DFT results

Within GGA-PBE, Li3CuB4C4 (P2/m, #10) (remark: doubtful: the gap is so narrow that the bands may be inverted) is found to have a hole mass (harmonic mean over directions) of 0.381 m_e.
Within PBE+D3(BJ), BiSb3Te6 (R3m, #160) (+2.4% uniaxial strain along [1-100]) is found to have a mean transverse strain of -0.785 %.
ordered Ga0.5Al0.5P (P-4m2, #115) was studied in MACE-MPA-0 (machine-learned potential), where its elastic constant C44 equals 56.80 GPa.
Within GGA-PBE, CoNi2Si6 (I4/mmm) is found to have a formation energy of -0.42 eV per atom.
Within r²SCAN, ordered In0.5Al0.5Sb0.25P0.25As0.5 (P1, #1) (P1 order with 56% unlike pairs) is found to have a formation energy of -0.42 eV per atom.
Al3PAsSb (P3m1, #156) was studied in PET-OMAD-S+D3(BJ) (machine-learned potential), where its elastic constant C44 equals 29.48 GPa.
Within r2SCAN+rVV10, Mo2O3S3 (Cmm2, #35) is found to have a formation energy of -1.07 eV per atom.
Pb3ZrTi2O9 (Pm, #6) was studied in GGA-PBEsol, where its formation energy equals -2.42 eV per atom.
Within AM05, CuNi3Al4 (P4/mmm) is found to have a density of states within about 0.2 eV of the Fermi level of 0.313 states/eV per atom.
Within LDA, Pd2AuLi (Fm-3m, #225) is found to have a volume of 14.4 Å³ per atom.
Ni3C (Pnma, #62) (+2.4% uniaxial strain along [001]) was studied in r²SCAN, where its lattice constant a equals 4.859 Å, its lattice constant b equals 6.656 Å, its lattice constant c equals 4.538 Å, its density equals 8.512 g/cm³, its mean distance to the nearest neighbour equals 1.929 Å and its shortest distance from Ni to its first shell of neighbours equals 1.916 Å. In the lab, unstrained Ni3C (trigonal, R-3c) shows a density of 7.957 g/cm³.
In5AlP6 (Cm, #8) (+3% uniaxial strain along [001]) was studied in r²SCAN, where its mean electron effective mass equals 0.10 electron masses.